crystal	space group	system	method	result
Se2 V1	P3̄m1, trigonal	in the ferromagnetic phase	HSE06+D3(BJ)	calculated band gap 0.00 eV
Mo2 Nb1 O6 Ti1	R3, rhombohedral	external pressure of 2.5 GPa	HSE06	largest atomic spin magnetic moment 1.979 μB